First-principles data

Formula, System, Theory, Remark, Result
4H-silicon carbide, "interstitial hydrogen atom neighboring a vanadium atom occupying a silicon lattice site, 4H polytype, charge -2, spin 1, on the quasi-cubic site of Si, about Cs symmetry, nucleus: Si with 4 C at 1.83 to 1.90 Å, 3.16 Å from the atom with the most spin, mean of 3 alike", HSE06, -, spin density integrated over the atom's Voronoi cell 0.007 electrons; atomic s spin population ρs (PAW sphere) 0.003 electrons; local p-channel spin population (PAW-sphere projection) 0.003 electrons
amorphous 1:3:6 indium-gallium-zinc oxide, "42 Zn atoms, no defects, quench #5", r2SCAN with semicore states, such values missed their lab check; a learned potential made the glass, average absolute nuclear quadrupole coupling constant C_Q of ⁶⁷Zn across all sites 21.2 MHz; average magnitude of C_Q(⁶⁷Zn) for the 32 Zn atoms bonded to 4 O 20.9 MHz; average magnitude of C_Q(⁶⁷Zn) for the 9 Zn atoms bonded to 5 O 17.7 MHz